Calculated properties

| Formula | Space group | Case | Method | Surface energy γ [J/m^2] |
|---|---|---|---|---|
| CsO₈S₂Sb | P-3 | (10-10) facet | r²SCAN+rVV10 | 0.15 |